Calculated properties

## (0001) LaF3 surface, ligand transfer F* + BCl3 → Cl* + BFCl2, which hands Cl to a top La atom (originally bonded to 9 F; already with 2 Cl in place of as many F), 1.33 nm² slab cell
rev-vdW-DF2//r²SCAN+rVV10 results
remark: not checked against measurements; other bonds change too
E_ads before reaction (negative = bound): -1.00 eV
energy of reaction between the separated reactants and the separated products: -0.62 eV
reaction energy from the separated reactants to the adsorbed products, before desorption: -0.96 eV
ΔE_des of the gaseous product: 0.34 eV

## clean Ir(111), ordered monolayer of the phosphonic acid C11H26NO3P (R-PO(OH)2 → RPO3H* + ½ H2, R = 11-aminoundecyl), molecular coverage 4.49 nm⁻², 2 per periodic cell
BEEF-vdW on rev-vdW-DF2 geometries results
remark: this kind of calculation missed its lab check; such changes were mostly too negative
coating-induced work function change: -2.37 eV

## product complex of the gas-phase ligand exchange Ru(CH3)Cp(CO)2 + AlCl3 → RuCpCl(CO)2 + Al(CH3)Cl2, 2S+1 = 1
PW6B95-D3(BJ)//ωB97X-D3(BJ) results
remark: not checked against measurements
enthalpy minus the summed enthalpies of the isolated reactants, all at 298 K: -74.8 kJ mol⁻¹

## InGaZnO4:La (R3m) at a doping concentration of 7.7×10²⁰ cm⁻³ (6.25% of In replaced), gallium and zinc occupying different crystal layers, neutral dopant superlattice, r2SCAN cell parameters of the undoped host, SOC excluded
LAK on r²SCAN geometries results
remark: not checked against measurements
calculated band gap of the pristine host: 1.978 eV
calculated occupied–unoccupied gap of the doped cell on the sampled k-grid: 2.066 eV

## gaseous ZrCl3(SMe), name: trichloro(methanethiolato)zirconium
binary-encounter-Bethe (BEB) theory on G0W0 levels//ωB97X-D3(BJ) results
remark: not checked against measurements
total cross section for ionization by electron impact at 12 eV: 0.486 Å²
total cross section for ionization by electron impact at 15 eV: 3.36 Å²
total cross section for ionization by electron impact at 20 eV: 8.62 Å²
total cross section for ionization by electron impact at 30 eV: 15.4 Å²
total cross section for ionization by electron impact at 50 eV: 20.4 Å²
total cross section for ionization by electron impact at 70 eV: 21.2 Å²

## reaction Mo(CO)6(g) + NH3(g) → MoN(s) + 6 CO(g) + 3/2 H2(g)
rev-vdW-DF2 results
remark: this method missed its lab check, putting depositions too far uphill
electronic reaction energy ΔEr: 4.78 eV
reaction free energy ΔG(T = 200 °C, pi = 1 bar for each gas): 0.60 eV
reaction free energy ΔG(T = 300 °C, pi = 1 bar for each gas): -0.14 eV
reaction free energy ΔG(T = 400 °C, pi = 1 bar for each gas): -0.87 eV

## β-Ga2O3 [C2/m], F on O's site next to Zn on Ga's site, charge +1, spin 1/2, on the Ga site with 4 O at a mean 1.84 Å and the O site with 3 Ga at a mean 1.91 Å, about C1 symmetry, nucleus: O with 3 Ga at 1.88 to 2.04 Å, 2.39 Å from the atom with the most spin
r²SCAN on HSE06 geometries results
¹⁷O nuclear quadrupole coupling e²Qq/h: 0.60 MHz
local spin population from Voronoi analysis: 0.284 electrons

## zinc-blende GaAs [F-43m], B on Ga's site next to Ga on As's site, charge +1, spin 1/2, about Cs symmetry, nucleus: As with 4 Ga at 2.45 to 2.48 Å, 3.79 Å from the atom with the most spin, mean of 2 alike
PBEsol on HSE06 geometries results
remark: probably depends on the cell's size
eQV_zz/h at the ⁷⁵As nucleus: 29.0 MHz
local spin population from Voronoi analysis: 0.029 electrons

## single Zr adatom on the Ag(111) surface
r²SCAN+rVV10 results
distance to the closest Ag atom at the transition state for the easiest surface hop: 2.73 angstrom
elevation above the unadsorbed surface's outermost atom at the activated state of the easiest hop: 2.06 angstrom
Bader charge at the transition state of the lowest-barrier hop: 0.97 e
absolute value of the Hirshfeld-projected spin moment on the adatom, easiest-hop TS: 1.84 Bohr magnetons

## reaction Al(C2H5)3Cl* + TiCpCl2* → Ti(C2H5)CpCl2* + Al(C2H5)2Cl* on Al-terminated Al3Ti(110)
RPBE//rev-vdW-DF2 results
remark: this method puts whole depositions too far uphill; a bond is so stretched that an adsorbate may be little more than its pieces
ΔE_rxn (species adsorbed separately): 0.88 eV

## Ni diffusion in bulk fcc Rh
r²SCAN results
remark: this method missed its lab check
energy of Ni in the substitutional position above its ground-state configuration there: 0.00 eV
energy difference between the substitutional Ni–vacancy pair on Rh sites and the most stable state of Ni there: 1.80 eV

## amorphous oxide of In and Zn in the atomic ratio 1:5, 78 O atoms, quenched, defect-free, sample ID 4
LAK on r²SCAN geometries results
remark: such values missed their lab check; a learned potential made the glass
mean absolute ¹⁷O quadrupolar coupling constant C_Q over all sites: 2.34 MHz
mean absolute ¹⁷O quadrupolar coupling constant C_Q over the 4 sites coordinated by 3 metal atoms: 3.68 MHz
mean absolute ¹⁷O quadrupolar coupling constant C_Q over the 72 sites coordinated by 4 metal atoms: 2.29 MHz

## reaction Ru(tmm)(CO)3(g) + 4 O3(g) → Ru(s) + 5 CO2(g) + 2 CO(g) + 3 H2O(g), tmm: trimethylenemethane
r²SCAN+rVV10//rev-vdW-DF2 results
remark: this method missed its lab check, putting depositions too far uphill
electronic reaction energy ΔEr: -30.81 eV
reaction free energy ΔG(T = 200 °C, pi = 1 bar for each gas): -33.99 eV
reaction free energy ΔG(T = 300 °C, pi = 1 bar for each gas): -34.67 eV
reaction free energy ΔG(T = 400 °C, pi = 1 bar for each gas): -35.34 eV

## the gas-phase ion-pair formation e⁻ + Ti(vinyl)(NMe2)3 → Ti(NMe2)3⁺ + C2H3⁻ + e⁻
B2GP-PLYP-D3(BJ)//ωB97X-D3(BJ) results
remark: not checked against measurements
Eth (thermochemical, 0 K): 8.09 eV

## β-Si3N4(0001) with 6.0 NH2 and 6.0 NH per nm², band of the symmetric N-H stretch of hydrogen-bonded NH2 bonded to Ru and Si (one mode per cell) at the reacting site after the step Ru(dmbd)(CO)3 → Ru(dmbd)(CO)2* + CO (dmbd = 2,3-dimethylbutadiene), 1.5 nm² cell
r²SCAN+rVV10 results
remark: the product may have lower forms
average length of the bonds undergoing the stretching vibration: 1.023 angstrom
Cartesian force constant of the bonded pair projected onto the bond axis: 37.6 eV/Å²
hydrogen-bonding distance r(H···N): 2.16 angstrom

## fluorinated monoclinic HfO2(-111), with 18.3 F per nm², one impact of a neutral 25 eV Ar atom, incident along the normal, on a line that passes 1.88 Å from F 1.8 Å above the top and 1.18 Å from F 1.2 Å above the top, slab at 0 K, depths below the host's highest atom, negative above it
r²SCAN molecular dynamics results
remark: one trajectory, not a mean
depth z of the projectile 37.9 fs into the simulation: -1.18 angstrom
depth z of the projectile 71.5 fs into the simulation: -0.80 angstrom
depth z of the projectile 130.7 fs into the simulation: -1.92 angstrom
depth z of the projectile 157.1 fs into the simulation: -2.49 angstrom
depth z of the projectile 184.1 fs into the simulation: -3.07 angstrom
depth z of the projectile 237.9 fs into the simulation: -4.26 angstrom